Computed values

Within r2SCAN, TaMgNdPbO6 (R3) is found to have a shear modulus of 67 GPa and a Young's modulus E of 171 GPa. Within r2SCAN, FeCu3S4 (I-42m) is found to have a total magnetic moment per atom of 0.38 μB per atom.